Simulation summary

mBEEF run on ZnCaP [C2/m, No. 12] finished: E_f = -0.82 eV per atom
DFT-r2SCAN run on OsCuLa₂Si₆ [Amm2, No. 38] finished: E_f = -0.57 eV per atom